bond scission in Ta(HF)(NH)F2* to give Ta(NH)F2* and HF* on the N-terminated ε-TaN(10-11) slab was studied in optB88-vdW//rev-vdW-DF2 (remark: the same calculation in rev-vdW-DF2 missed its lab check; freeing the products takes more than this barrier; a reactant or product has no intact minimum), where its forward activation barrier from the adsorbed reactant equals 0.21 eV.

the bond scission of adsorbed CF2O that gives CFO* and F* on tungsten (110) was studied in harmonic transition-state theory on RPBE//rev-vdW-DF2 (remark: the saddle is mainly another motion than the bond's breaking), where its log10 kf(200 °C) in s⁻¹ equals 11.0, its log10 kf(300 °C) in s⁻¹ equals 11.2, its log10 kf(400 °C) in s⁻¹ equals 11.3, its log10 of the reverse rate constant in s⁻¹ at 300 °C, per site at unit coverages equals -5.3 and its base-10 logarithm of the reactive sticking coefficient at 300 °C equals -2.2.

Within PBE0-D3(BJ)//ωB97X-D3(BJ), the gas-phase protolysis Co(acac)2 + HCOOH → Co(HCOO)(acac) + Hacac (Hacac: acetylacetone (enol), acac: acetylacetonate) (remark: the same calculation in ωB97M-V missed its lab check on transition metals' reaction enthalpies) is found to have a ΔH of reaction at 298 K of 36.0 kJ/mol.

The Mg interstitial in bromellite (beryllia) was studied in DD-RSH-CAM (remark: the carriers may be the host's own; a lower state may be missing; the guest may have taken a host atom's site; the host's gap may be too wide; this method missed its lab check), where its E(+2/0) - E_VBM equals 7.95 eV and its E_CBM - E(+2/0) equals 3.72 eV.

the reaction CHC* → CH* + C* on Ru(10-15) was studied in r²SCAN+rVV10//rev-vdW-DF2 (remark: not checked against measurements), where its ΔE_rxn (species adsorbed separately) equals 0.06 eV.

Within ωB97M-V/SMD//B3LYP-D4 with 12 explicit outer waters, the aqueous equilibrium [ZrCl(OH)(H2O)6]²⁺ ⇌ [ZrCl(OH)2(H2O)3]⁺ + 2 H2O + H⁺ (remark: this method missed its lab check; the method's mean absolute error on like measurements is 1.6 log units) is found to have a −log Ka at 25 °C of 1.7 and a standard Gibbs free energy change for the reaction at 25 °C of 9.5 kJ/mol.

Within RPBE on rescaled r²SCAN geometries, a free-standing 0.56 nm thick (100) film of PtSi [Pnma] (8 atomic layers, both faces Si-terminated and cut 0.96 Å above the next Pt layer, 300 K, current along [001]) (remark: not checked against measurements) is found to have a ballistic electrical conductance per unit transverse length of 5.02 G₀/nm, a conductance per unit cross-section in the ballistic limit of 0.685 ×10¹⁵ S/m², a per-area ballistic conductance ratio (G/A)/(G/A)_bulk of 1.78 and a (σ/τ)/(σ/τ)_bulk at equal constant τ of 1.34.

the gas-phase protolysis MoCp(CO)2(NO) + HCl → MoCl(CO)2(NO) + CpH was studied in ωB97X-D3(BJ), where its reaction entropy change ΔS at 298 K and a pressure of 1 bar equals 37.9 J/(mol K) and its ZPE correction to ΔH_rxn equals 6.1 kJ/mol.

Within HSE06, Ge on Se's site in As2Se3 [C2/m] (on the 4i site with 3 As neighbours at a mean 2.64 Å) (remark: a further charge may be stable; a lower state may be missing; this method missed its lab check) is found to have a maximum stable charge state, q_max of 0.00 e and a lowest stable charge state q of -2 e.

An O atom (bonded to 2 Ga and 1 Zn; to 1 In, 2 Ga and 1 Zn without the defect; 3.45 Å from the defect) at interstitial H (charge +1; as a hydroxyl; nearest metals Ga at 2.6 Å, Zn at 2.6 Å, Ga at 2.6 Å, Ga at 2.9 Å and Ga at 3.3 Å) in amorphous In-Ga-Zn oxide (In:Ga:Zn = 2:3:1) was studied in HSE06 on r²SCAN geometries (remark: such values missed their lab check; a learned potential made the glass), where its oxygen-17 quadrupolar coupling C_Q equals 5.33 MHz.

An unsupported (010) film with a thickness of 1.84 nm, made of nickel monosilicide [No. 62] (11 atomic planes, ordered array of 3.5 F adatoms per nm² on the upper surface) was studied in PBEsol on rescaled r²SCAN geometries (remark: not checked against measurements), where its energy of adsorption per fluorine atom from 1/2 F2, negative when bound, neglecting zero-point vibrations equals -4.22 eV.

The reaction (O)2Hf(C5H5)(NMe2)* + H2O → (O)2Hf(C5H5)(OH)* + HNMe2 (co-reactant's ligand exchange; following O-H* + HfCp(NMe2)3 → O-Hf(C5H5)(NMe2)2* + HNMe2 and then O-H* + O-Hf(C5H5)(NMe2)2* → (O)2Hf(C5H5)(NMe2)* + HNMe2; the grafted Hf is bonded to three O of the surface) on hydroxylated monoclinic HfO2(-111) with 2.3 terminal and 2.3 bridging OH/nm² (slab model with a 1.31 nm² lateral cell) was studied in ωB97M-V//r²SCAN+rVV10 (remark: not checked against measurements), where its adsorption energy before reaction (negative if bound) equals -1.28 eV, its reaction energy after desorption of the gaseous product, relative to the separated reactants equals -0.47 eV, its overall reaction energy at the best site found, separated reactants to separated products equals -0.64 eV, its energy of the adsorbed products relative to the separated reactants, before desorption equals -1.81 eV and its E_des (product) equals 1.35 eV.

Within HSE06, Hf0.5Zr0.5O2 in the tetragonal P42/nmc phase with 25% cerium substitution on the cation sublattice (fully relaxed Hf12Zr12Ce8O64 supercell, one special quasi-random structure) (remark: the same calculation in r2SCAN+rVV10 missed its lab check; the tetragonal cell is distorted, and is tetragonal only on average) is found to have an average clamped static dielectric constant of 44.9, a smallest principal component of the clamped static dielectric tensor of 22.9, an ε2^S (static, ε1^S ≤ ε2^S ≤ ε3^S, principal values) of 51.0 and a maximum principal static dielectric constant, strain-clamped of 60.8.

Within r2SCAN, Pca2₁ HfO2 with 18.8% Sm on cation sites, compensated by vacancies on 4.69% of O sites (fully relaxed Hf26Sm6O61 supercell, one special quasi-random structure) (remark: not checked against measurements; the polar phase is strongly distorted; 4f levels left out) is found to have a computed Eg (counting any defect levels) of 4.32 eV.

one Zn atom on free-standing monolayer 1H-MoSe2 with two neighbouring empty Se columns was studied in r²SCAN+rVV10 (remark: this method missed its lab check), where its binding energy at the most stable site, relative to the free atom (positive = bound) equals 1.82 eV, its ETS (through-sheet penetration, free atom = 0) equals -1.40 eV, its most favorable site energy measured from bulk zinc equals -0.13 eV, its transition-state energy for passing through the sheet, relative to bulk Zn equals 0.29 eV, its energy relative to an adatom on the pristine sheet at its deepest site equals -1.62 eV and its energy change from an adatom on the pristine sheet to the transition state for crossing the sheet equals -1.20 eV.

Within LAK on r²SCAN geometries, an In atom (bonded to 5 O; 3.70 Å from the defect) at an O vacancy holding one H (charge +1; as H on metal; the missing O was bonded to 1 In, 2 Ga and 1 Zn; nearest metals Ga at 1.8 Å, Ga at 2.1 Å, In at 2.2 Å, Zn at 2.4 Å and Zn at 3.6 Å) in amorphous oxide with a metal composition of In:Ga:Zn = 1:2:1 (remark: such values missed their lab check, which had only other elements; a learned potential made the glass) is found to have a nuclear quadrupole interaction constant C_Q(¹¹⁵In) of 238 MHz.

Within r²SCAN on r²SCAN+rVV10 geometries, an F atom (in F3S; bonded to S; F-S 1.75 Å; one of 2 alike) of reacted SF6 (split into F3S (on Si) and 3 × F (on Si)) on clean Si(100)-p(2×2) with buckled dimers (adsorbate coverage of 0.85 per nm²) (remark: other products may be lower) is found to have a Bader atomic charge q(F) in the electronic ground state of -0.67 e, a Bader charge of F with the core hole (hole charge included) of 0.01 e, a Bader electrons gained by the adsorbate upon core-hole creation (overestimates the charge transfer) of 0.24 and a range of initial-state F 1s core-level shifts among like atoms (max − min) of 0.16 eV.

an isolated pair of neutral He and Ba atoms (lowest electronic state found) was studied in scalar-relativistic r²SCAN, where its E(next) − E(lowest) for the electron configurations found at R = 3.75 Å equals 0.46 eV and its E(next) − E(lowest) for the electron configurations found at R = 4 Å equals 0.46 eV.

dissociative ionization of gaseous BCl2(NSi2H6) into BCl(NSi2H6) + Cl⁺ + 2 e⁻ by electron impact was studied in PBE0-D3(BJ)//ωB97X-D3(BJ) (remark: not checked against measurements), where its 0 K thermochemical threshold energy equals 18.03 eV.

Within rev-vdW-DF2, the reaction chain-C6* → CCCC* + C2* on Ru/Si-terminated CsCl-type RuSi(110) (chain-C6: a chain of bare carbon atoms) (remark: the surface itself rearranges; a much lower path may exist) is found to have a C–C distance at the transition state (breaking bond) of 2.19 Å, an imaginary frequency of the transition state (magnitude, rigid slab) of 221 1/cm, a Q_ads^TS (Bader, net) of -3.10 e and a zero-point vibrational energy correction to the forward reaction barrier of -0.05 eV.

Within transition-state theory on CCSD(T)//PBE0-D3(BJ), the gas-phase reaction PH2F → PH + HF (remark: not checked against measurements; the products need a change of spin) is found to have a log10 of the HPL rate constant k∞ in s⁻¹ at 200 °C of -20.6, a log10 of the HPL rate constant k∞ in s⁻¹ at 300 °C of -14.5 and a log10 of the HPL rate constant k∞ in s⁻¹ at 400 °C of -10.2.

A Cr-on-Ga substitution in IGZO [No. 10] (Ga and Zn ordered in rows, charge 0, spin 3/2, about Cs symmetry, nucleus: O with 1 Cr at 1.90 Å, 2 Zn at 1.98 Å and 1 Ga at 2.14 Å, 1.9 Å from the atom with the most spin) was studied in DD-PBE0 on HSE06 geometries, where its isotropic ¹⁷O HFCC equals 2.79 MHz, its ¹⁷O axial hyperfine parameter b with A∥ = a + 2b equals 2.98 MHz, its eQV_zz/h at the ¹⁷O nucleus equals -2.39 MHz and its local spin population from Voronoi analysis equals 0.026 electrons.

Within ωB97M-V//ωB97X-D3(BJ), the gas-phase dissociation FeCp(OH)⁺ → Fe(OH)⁺ + Cp (remark: not checked against measurements; a ground state's spin is unsure; spin-contaminated) is found to have a dissociation energy at 0 K of 3.22 eV.

Within rev-vdW-DF2//r²SCAN+rVV10, the reaction Sb (adatom) + As (top layer) → Sb (top layer) + As (adatom) (an adatom's exchange into the top layer) on bare GaAs(110) (slab model with a 1.35 nm² lateral cell) (remark: not checked against measurements) is found to have a reaction energy ΔE of 0.51 eV.